We ran optB86b-vdW on r2SCAN geometries on solute Mo atoms in cubic rhodium aluminide (Pm-3m, no. 221) (Δμi ≤ 0 and vacancy E_f ≥ 0 as the only bounds on the rich limits, no limits from other compounds) (remark: the same calculation in r2SCAN missed its lab check) and found that its equilibrium Ea for Rh-vacancy-assisted diffusion from the ground-state site, Rh-rich is 5.50 eV, its Rh-rich equilibrium activation enthalpy of diffusion via V_Al, with its most stable site as the zero of energy is 2.85 eV, its Al-rich equilibrium activation enthalpy of diffusion via V_Rh, with its most stable site as the zero of energy is 3.40 eV and its equilibrium Ea for Al-vacancy-assisted diffusion from the ground-state site, Al-rich is 7.68 eV.